Computed values

C in the Σ11 (113) symmetric grain boundary with a [1-10] tilt axis in bcc Mo, interstitial, 3.04 solute atoms per nm² by LAK + Landauer transport (remark: the same calculation in r2SCAN missed its lab check on pure metals' clean boundaries; may not be converged) => excess specific resistance relative to the clean boundary 0.076 fΩ m², area-specific resistance 0.986 fΩ m², mean probability of electron backscattering at the interface 53.7 %, ballistic Landauer conductance per unit area 0.5445 ×10¹⁵ S/m²